First-principles data

## reaction O2* → 2 O* on Ru(10-15) precovered with 2.2 tmm per nm², 1.35 nm² cell, tmm: trimethylenemethane
rev-vdW-DF2 results
remark: this method missed its lab check on clean surfaces' barriers; counts from the reactant's rearranged layer; the search may have missed a lower arrangement of the layer; any barrier to entering the layer is left out; no saddle was found on the path
top of the proposed energy profile, with the gas-phase reactant as the zero of energy: -3.00 eV

## the reaction AlH(CH3)2* → Al(CH3)2* + H* on Al/Ir-terminated IrAl(110) precovered with 2.9 PF3 per nm², 1.02 nm² cell
rev-vdW-DF2 results
remark: this method missed its lab check on clean surfaces' barriers; no saddle, as the path falls straight to the products
top of the proposed energy profile, with the gas-phase reactant as the zero of energy: -2.49 eV

## reaction AlCl3* → AlCl2* + Cl* on Al-terminated γ-TiAl(110) precovered with 3.7 CH3CH(CH3)O per nm², surface cell area 1.37 nm²
RPBE//rev-vdW-DF2 results
remark: the layer rearranges into a higher form than its reference, and a lower one may exist; the search may have missed a lower arrangement of the layer; any barrier to entering the layer is left out; no saddle, as the path falls straight to the products
top of the proposed energy profile, with the gas-phase reactant as the zero of energy: 0.67 eV

## the reaction Co(Me-amd)2* → Co(Me-amd)* + Me-amd* on Si-terminated CoSi2(111) precovered with 5.4 CH3 per nm², 1.49 nm² cell, Me-amd: N,N'-dimethylacetamidinate
optB88-vdW//rev-vdW-DF2 results
remark: the same calculation in rev-vdW-DF2 missed its lab check on clean surfaces' barriers; the barrier may be far too high, as the path may not begin at the reactant's lowest pose; the surface itself rearranges; the barrier may be far too high, as the top wasn't joined to the reactant; no saddle, as the path falls straight to the products
top of the proposed energy profile, with the gas-phase reactant as the zero of energy: -2.70 eV

## the reaction MoO2I2* → MoO2I* + I* on Mo(110) precovered with 10.7 Si per nm², 1.12 nm² cell
rev-vdW-DF2 results
remark: this method missed its lab check on clean surfaces' barriers; no saddle, and the path may rise further; a reactant or product has no intact minimum
top of the proposed energy profile, with the gas-phase reactant as the zero of energy: -3.26 eV

## Co(CO)₃(NO)* → Co(CO)₃* + NO* on N(CH₃)₂-precovered (2.6 nm⁻²) Co/Si-terminated CoSi(100), surface cell area 1.17 nm²
RPBE//rev-vdW-DF2 results
remark: the layer rearranges into a higher form than its reference, and a lower one may exist; no saddle, as the path falls straight to the products; the top lies below the separated reactants or products
top of the proposed energy profile, with the gas-phase reactant as the zero of energy: 0.02 eV

## reaction AlH2(Cp)* → AlH2* + (Cp)* on Al-terminated Ni2Al3(10-11)
rev-vdW-DF2 results
remark: this method missed its lab check; an earlier saddle may be higher; no saddle was found on the path
top of the proposed energy profile, with the gas-phase reactant as the zero of energy: -2.13 eV

## reaction Pt(CH2CHCH2)2* → Pt(CH2CHCH2)* + CH2CHCH2* on Si-terminated PtSi(011) (axes b < a < c) precovered with 3.8 CH2CHCH2 per nm², surface cell area 1.58 nm²
RPBE//rev-vdW-DF2 results
remark: the layer rearranges into a higher form than its reference, and a lower one may exist; any barrier to entering the layer is left out; no saddle, and the path may rise further
top of the proposed energy profile, with the gas-phase reactant as the zero of energy: -0.31 eV